- Ag1 Al2 Ti1 (100) surface (I4̄m2), 9.7 Å film: r2SCAN meta-GGA specific surface energy 1.73 J/m^2
- Fe2Zr3Si4 (C2/m): DFT (PBEsol) density of states within about 0.4 eV of the Fermi energy 0.567 states/eV per atom
- W3MoC4 (Imm2): MVS density of states within about 0.2 eV of the Fermi energy 0.133 states/eV per atom
- Al1 Cs1 Te2 (C2/c), P-for-Te substitution, 1 in 24: r2SCAN meta-GGA net spin magnetization integrated over the cell 1 μ_B, largest on-site spin moment 0.416 μ_B
- I1 K2 La1 O6 (Fm3̄m), N-for-O substitution, 4.17% N: HSE06 hybrid DFT net spin magnetization integrated over the cell 1 μ_B, largest on-site spin moment 0.571 μ_B
- Co1 Sn2 (100) surface (I4/mcm), 9.4 Å film: DFT (PBEsol) density of states within about 0.2 eV of the Fermi energy 0.728 states/eV per atom
- Br10 Co1 Y6 (001) surface (P1̄), 8.4 Å film: HISS total magnetic moment per atom 0.06 μB per atom
- S1 Sb1 U1 (P4/nmm): PBEsol+SOC density of states within about 0.4 eV of the Fermi energy 1.679 states/eV per atom, largest on-site spin moment 1.754 μ_B, maximum absolute site-resolved orbital moment m_orb 1.832 μ_B